Computed values

A neutral native Hf interstitial in In2HfSe3 [P2_1/m] (supercell of 48 atoms) was studied in optPBE-vdW (remark: doubtful: the moment doesn't fit the electron count, so bands are partly filled on this k-mesh), where its net spin moment of the cell equals 0.716 μB and its largest spin moment on one atom equals 0.172 μB.
Within DFT-r2SCAN, Zn at the Co position in AgCoF4 [Cmmm] (1 of 4 replaced) (remark: not the ground state) is found to have a net spin moment of the cell of 11 μB and a largest spin moment on one atom of 3.069 μB.